Tl2SnS2 [Fddd] by r2SCAN meta-GGA → density ρ 6.53 g/cm³, energy above the lowest-energy combination of other phases 30 meV/atom, cohesion energy 3.11 eV/atom
WS₄ [#5] by r²SCAN+D4 → lowest hole effective mass in any crystal direction 1.10 m_0, highest hole effective mass in any crystal direction 23.84 m_0, energy separation to the next band at the valence band maximum 0.34 eV, average in-plane electron effective mass 0.31 m_0
AlB2-type vanadium diboride [#191] by r2SCAN meta-GGA → TDDFT absorption depth at 30.4 nm 26.1 nm, TDDFT absorption depth at 58.4 nm 6.9 nm, reflectivity at 30.4 nm (TDDFT) 0.31 %, reflectivity at 58.4 nm (TDDFT) 40.0 %
NaGaF₄ [#36] by r2SCAN meta-GGA → density ρ 3.68 g/cm³, cohesion energy 4.21 eV/atom
ScZrTc4 [F-43m] by anisotropic Eliashberg theory in r²SCAN → Tc within anisotropic Migdal-Eliashberg theory at the r2SCAN level 20.2 K
strontium titanate [#167] by a calculation of effective masses (r²SCAN on HSE06's structure, without spin-orbit coupling) → lowest hole effective mass in any crystal direction 1.90 m_0, highest hole effective mass in any crystal direction 1.90 m_0, energy separation to the next band at the valence band maximum 0.00 eV, closest approach in energy of the next band to the lowest conduction band in the vicinity of the CBM 0.00 eV, smallest energy separation to the next band among states near the valence band maximum 0.00 eV
BeTi₃N₄ [#160] by r²SCAN+rVV10 → transparency bandwidth above the lowest plasmon energy 0.00 eV, width of the photon-energy interval showing hyperbolic behaviour 0.78 eV, chroma 12, perceptual lightness L* 57, CIE a* 12, colour coordinate b* 2
MgNiZnSn [#216] by r2SCAN meta-GGA → volume 16 Å^3/atom
Nb₆AuPb [#200] by r2SCAN meta-GGA → magnetization M 0.0 μB/atom
scheelite-type LiBiF₄ by G0W0 from r²SCAN, before the exciton → calculated fundamental gap from G0W0 without electron–hole interaction 7.91 eV
In2Sn17 [P1] by r²SCAN+rVV10 → density ρ 5.44 g/cm³, energy above the lowest-energy combination of other phases 77 meV/atom, cohesion energy 3.30 eV/atom
K2SO4 [Pnma] by r²SCAN, of the electrons alone, at long wavelengths → real part of the refractive index 1.510, birefringence 0.006; vs measured: refractive index 1.495 (at 589 nm), size of the birefringence 0.004